r2SCAN+U run on MgNiO2 [P4/mmm] finished: V/N = 9.2 Å3/atom
r2SCAN meta-GGA run on CsCl-type ZrCu finished: V/N = 17.4 Å3/atom